a free-standing (111) film of 5 cation layers cut from polar orthorhombic (Pca21) ZrO2, polar axis c, at -1.5% biaxial strain, bare; PBEsol on r²SCAN+rVV10 geometries (remark: not checked against measurements; it may have no barrier to the lower form; only metastable); vacuum level step across the film (positive-polarization side minus negative-polarization side): -1.79 eV
free-standing wz-ZnO(0001) (bulk space group P6_3mc, thickness of 6 cation layers), 2×2 cell, with 3 × (NH2⁻ added on the positive face and H⁺ added on the negative face) per 36 Å² cell; r²SCAN on r²SCAN+rVV10 geometries (remark: not checked against measurements; the relaxation didn't fully converge; unsure, as the film's gap is nearly or fully closed in r2SCAN+rVV10; sensitive to the arrangement of H); vacuum level step across the film (positive-polarization side minus negative-polarization side): 2.57 eV